## HfTi$_{2}$Ge (131) surface (Cmcm, #63), slab: large
RPBE results
RPBE ΔE$_{ads}$(*H): -1.08 eV

## Mn$_{5}$Ir (131) surface (Cmmm, #65)
RPBE results
RPBE ΔE$_{ads}$(*H): -0.51 eV
RPBE ΔE$_{ads}$(*S): -2.175 eV
RPBE adsorption energy difference E$_{ads}$(H) − E$_{ads}$(S): 1.66 eV